crystal  space group  method  V/N [Å3/atom]
C8H24In2N2  P21/c, No. 14  PET-OMat-S+D3(BJ) (machine-learned potential)  9.5